Crystal	Symmetry	Case	Theory	Result
CdPb₆Te₇	I4/mmm, tetragonal	-	HISS+SOC	calculated band gap 0.37 eV
Ti5S2Se6Te2	P3m1	-1% biaxial strain in the (0001) plane	vdW-DF3-opt2	volume 21.7 Å³ per atom
PbSn₃Co₂	Fmm2, orthorhombic	-	PBEsol	transverse speed of sound in a polycrystal 2.283 km/s; elastic Debye temperature 287.5 K
Mg₂Zn₂SeTe₃	R3m, rhombohedral	uniaxial strain ε = -2% along [112̄0]	HSE06	lowest optical phonon at the zone centre (negative if imaginary) 31.31 cm⁻¹
Hg₂CdTe₂Se	Cmc2₁, orthorhombic	-	PET-OMAD-S (machine-learned potential)	shear modulus (Hill average) 12.97 GPa; Young's modulus (Hill average) 35.43 GPa; highest zone-centre vibration of the computed cell 179.7 cm⁻¹; Poisson's ratio (Hill average) 0.366; longitudinal speed of sound in a polycrystal 2.909 km/s; transverse speed of sound in a polycrystal 1.338 km/s
Ti2PtCuIn2	P-6m2	-	MACE-MPA-0 (machine-learned potential)	elastic constant C44 25.13 GPa; Poisson's ratio (Hill average) 0.354; longitudinal speed of sound in a polycrystal 4.116 km/s; transverse speed of sound in a polycrystal 1.957 km/s; elastic Debye temperature 254.1 K
Sc₂PBi	P6₃/mmc, hexagonal	1 GPa	MACE-MPA-0 (machine-learned potential)	lowest optical phonon at the zone centre (negative if imaginary) 56.16 cm⁻¹
Sc6CuAuIn4	I4/mmm	-3% biaxial strain in the (001) plane	r2SCAN	strain normal to the (001) plane 4.429 %